Calculated properties

a freestanding (100)-oriented film of SnO2 in the α-PbO2 structure (Pbcn, 6 cation layers thick) (indexed on a 4.7 × 5.7 × 5.2 Å cell, bare) was studied in r²SCAN+rVV10 (remark: not checked against measurements), where its surface stress along the 5.23 Å cell edge (tensile positive) equals -2.60 N/m, its diagonal component of the surface stress tensor perpendicular to the 5.23 Å lattice vector (tension taken as positive) equals -1.14 N/m and its absolute in-plane shear surface stress parallel to the 5.23 Å cell edge equals 0.00 N/m.
a slab model of the monoclinic ZrO2 (100) surface (P21/c, free-standing, 7 cation layers) (bare) was studied in r²SCAN+rVV10 (remark: not checked against measurements), where its surface stress along the 5.23 Å cell edge (tensile positive) equals 1.77 N/m, its diagonal component of the surface stress tensor perpendicular to the 5.23 Å lattice vector (tension taken as positive) equals 1.48 N/m and its absolute in-plane shear surface stress parallel to the 5.23 Å cell edge equals 2.48 N/m.